hexagonal copper(I) iodide (10-10) deposited on Sm2O2Te(102) / r2SCAN+rVV10 / work per unit area to separate the interface into two free surfaces: 0.55 J/m² / smallest cross-interface atomic separation: 1.90 angstrom / dipole-induced potential shift at the interface: 1.24 eV
lanthanum dihydride (110) deposited on BST50(100) [perovskite (110)] / r2SCAN+rVV10 (remark: this method failed a lab check: work of separation) / work per unit area to separate the interface into two free surfaces: 2.13 J/m²
1L-MoSeTe/1L-palladium diselenide / r2SCAN+rVV10 with HSE06 band edges (remark: this method failed a lab check: barrier for holes) / valence band offset (PdSe2 relative to MoSeTe): -0.862 eV
RuAl(110) on MgAl2O4(001) (spinel structure) / r2SCAN+rVV10 / interfacial separation: 2.26 angstrom
N in place of Ge or Si at the interface of NiSi0.5Ge0.5(010) on Si0.5Ge0.5(001), 1.62×10¹⁴ per cm² / r2SCAN (remark: another sort of site lies lower; a lone dopant may differ; an idealized interface; this method failed its lab check) / substitutional site energy on the Si site at the interface, relative to the main interface site: 0.04 eV / relative energy E_rel at the silicon site in the 1st atomic plane of NiSi0.5Ge0.5 (main interface site taken as zero): 0.09 eV / E_rel (Ge site, NiSi0.5Ge0.5 atomic layer 2, main interface site = 0): 0.79 eV / energy for Ni-site substitution in the NiSi0.5Ge0.5 interior with respect to the main interfacial site: 0.31 eV / energy for Ge-site substitution in the NiSi0.5Ge0.5 interior with respect to the main interfacial site: 2.57 eV
I-42d CuInTe2(110) on F-43m ZnTe(110) / r2SCAN+rVV10 with dielectric-dependent hybrid r2SCAN band edges (remark: this method missed its lab check) / conduction band offset (CuInTe2 relative to ZnTe): -0.92 eV
Ta3W on a-ZrO2 / r2SCAN (remark: a learned potential made the glass) / separated-electrode WF: 4.019 eV / unrelaxed work of separation: 3.684 J/m²
PdSn on CdS(000-1) / r2SCAN with HSE06 band edges (remark: this method failed its lab check) / Schottky barrier to the conduction band: 0.46 eV / Schottky barrier to the valence band: 1.71 eV